Computed values

Formula	Space group	System	Theory	Remark	Result	lab value
Ag5Al6	C2/m	Ge substituting for Al (next to 2 Ag and 10 Al), 1 in 18	DFT-HSE06	doubtful: it includes the strain energy of another functional's geometry	substitution energy E$_{sub}$ 0.45 eV	-
ordered Ga$_{0.6}$Al$_{0.4}$P$_{0.8}$Sb$_{0.2}$(010) surface	Cm	5.9 Å thin film	DFT-PBEsol	-	surface energy 0.86 J m-2	-
ordered Mg$_{0.5}$Zn$_{0.5}$S	I-42d	neutral Mg antisite on the Zn site, 32-atom supercell	SCAN	-	computed largest eigenvalue gap in the neighborhood of the Fermi level 3.461 eV; computed HOMO-LUMO energy gap ΔE$_{HL}$ 3.461 eV	-
AuAg$_{2}$Sn(100) surface	I-4m2	4.3 Å thin film	DFT-r2SCAN	-	work function Φ 4.25 eV	-
2H-BaNiO3	P63/mmc	Mo substituting for Ni, 1 in 6	DFT-r2SCAN	-	computed largest eigenvalue gap in the neighborhood of the Fermi level 1.014 eV; computed HOMO-LUMO energy gap ΔE$_{HL}$ 1.014 eV	-
CoRuAg$_{3}$Cu$_{3}$	P2/m	-	MACE-MPA-0 (machine-learned potential)	-	ΔE$_{f}$ 0.28 eV atom⁻¹	-
BaPdNiGa	R3m	-	DFT-HSE06	-	D(E) averaged from about 0.2 eV below to about 0.2 eV above E$_{F}$ 0.423 states/eV per atom; mean magnitude of the group velocity on the Fermi surface 5.347 10⁵ m/s	-
HfMnIr$_{2}$Co$_{2}$Al$_{2}$	P-4m2	neutral Co antisite on the Hf site, 32-atom supercell	AM05	-	D(E) averaged from about 0.4 eV below to about 0.4 eV above E$_{F}$ 0.486 states/eV per atom; electron spin polarization in an energy window around E$_{F}$ 14.90 %; cell spin magnetic moment 22.74 μB; largest single-site spin moment (m$_{max}$) 3.189 μB	-
Cu3PSe4	Pmn21	Rh substituting for Cu (site 1 of 2), 1 in 12	DFT-r2SCAN	-	length of lattice vector a 7.784 Å; cell length b 6.567 Å; unit-cell parameter c 6.425 Å; doped-site bond distance d$_{avg}$, averaged over the 4 nearest neighbours 2.402 Å; relative variation of the volume per atom 0.636 %	-
Ti$_{2}$CoNi$_{2}$Si$_{4}$	P3m1	neutral Ni antisite on the Co site, pure-element reservoirs, 36-atom supercell	DFT-PBEsol	-	formation enthalpy -0.08 eV	-
Pb$_{3}$CdSSe$_{3}$	Imm2	-	rVV10	-	m$_{h}$* (harmonic average over directions) 0.235 mₑ	-
ZrS$_{3}$	P2$_{1}$/m	Co-for-S substitution (site 1 of 3), 1 in every 24 substituted	vdW-DF-C09	-	computed largest eigenvalue gap in the neighborhood of the Fermi level 0.291 eV; computed HOMO-LUMO energy gap ΔE$_{HL}$ 0.000 eV	undoped ZrS3 (monoclinic, P21/m): optical gap = 2.17 eV (single crystal, optical transmission)
Y2Sc3InN6	Pmmm	Cd substituting for In, 1 in 4	PET-MAD-S 1.6 (machine-learned potential)	-	substitution energy E$_{sub}$ 0.60 eV	-
RhCu$_{2}$In(100) surface	I-4m2	7.8 Å thin film	DFT-PBEsol	doubtful	D(E) averaged from about 0.2 eV below to about 0.2 eV above E$_{F}$ 0.523 states/eV per atom	-
Nb$_{2}$Sn	I4/mmm	-	DFT-PBEsol	-	mean atomic volume 18.7 Å³ per atom	-
Ba$_{2}$PdAu$_{3}$Ga$_{4}$	P-4m2	neutral Pd antisite on the Ga site (site 1 of 3), 30-atom supercell	DFT-HSE06	-	D(E) averaged from about 0.4 eV below to about 0.4 eV above E$_{F}$ 0.434 states/eV per atom	-
NiAu$_{2}$Zn$_{2}$(001) surface	C2/m	5.3 Å thin film	vdW-DF2	doubtful: it includes the strain energy of another functional's geometry	surface energy 0.22 J m-2	-
SrMg$_{5}$In$_{6}$	Cmmm	-	DFT-r2SCAN	-	D(E) averaged from about 0.4 eV below to about 0.4 eV above E$_{F}$ 0.374 states/eV per atom	-
RbCa2Cl5	Immm	neutral O interstitial, 32-atom cell, from the pure elements	DFT-r2SCAN	-	formation enthalpy 0.88 eV	-
HfSn$_{3}$S$_{7}$Se	R3m	neutral vacancy on the S sublattice (site 2 of 3), pure-element reservoirs, 24-atom supercell	MACE-MPA-0+D3(BJ) (machine-learned potential)	-	formation enthalpy 1.77 eV	-
Pd$_{5}$AuIn$_{6}$	P2/m	neutral C interstitial, 24-atom supercell	r²SCAN-L	-	D(E) averaged from about 0.4 eV below to about 0.4 eV above E$_{F}$ 0.288 states/eV per atom	-
CaPtGeSi2	I4mm	(100) surface, 12.8 Å film	DFT-r2SCAN	-	surface energy 0.91 J m-2	-
Y2Pd6B	R-3m	(0001) surface, 4.6 Å film	DFT-HSE06	-	D(E) averaged from about 0.2 eV below to about 0.2 eV above E$_{F}$ 0.264 states/eV per atom	-
CrNi$_{2}$	I4/mmm	neutral vacancy on the Ni sublattice, 27-atom supercell	DFT-HSE06	-	D(E) averaged from about 0.4 eV below to about 0.4 eV above E$_{F}$ 0.715 states/eV per atom	-
W$_{2}$Fe$_{3}$Al$_{2}$	R3m	Co-for-Fe substitution (site 3 of 3), 1 in every 12 substituted	mBEEF	doubtful: it includes the strain energy of another functional's geometry	substitution energy E$_{sub}$ -0.02 eV	-
Co$_{7}$Pd	P-6m2	neutral vacancy on the Co sublattice (site 3 of 3), 24-atom supercell	DFT-r2SCAN	-	average nearest-neighbor outward relaxation at the defect site -0.019 Å; displacement d$_{max}$ of the most displaced host atom 0.131 Å	-
Fe$_{2}$Co$_{2}$Ni(110) surface	I4mm	6.9 Å thin film	EAM (force field)	-	surface energy 1.84 J m-2	-
LiCNS(010) surface	Pnma	3.6 Å thin film	PBEsol+D3(BJ)	doubtful: it includes the strain energy of another functional's geometry	surface energy 0.33 J m-2	-
BaLaSb	I4/mmm	-	r²SCAN+SOC	-	D(E) averaged from about 0.4 eV below to about 0.4 eV above E$_{F}$ 1.056 states/eV per atom	-
ordered Ta$_{0.75}$Nb$_{0.25}$Sn$_{2}$	P422	-	DFT-HSE06	-	computed E$_{g}$ 0.00 eV	-
Sr$_{2}$Cu$_{3}$Ga$_{4}$Ge	P-4m2	Al-for-Ge substitution, 1 in every 4 substituted	MACE-MPA-0 (machine-learned potential)	-	substitution energy E$_{sub}$ -0.13 eV	-
GaBiTe$_{2}$(10-10) surface	R-3m	5.1 Å thin film	DFT-HSE06	-	computed E$_{g}$^dir 0.404 eV	-